Simulation summary

Crystal & Space group & Case & Functional & CBM depth below vacuum [eV] \\
\hline
NaAgIn2Te4 & I-42m & (100) surface, 9.6 Å film & PBEsol & 4.1 \\
ZnMgS$_{2}$(001) surface & No. 62 & 13.7 Å thick layer & HISS & 2.9 \\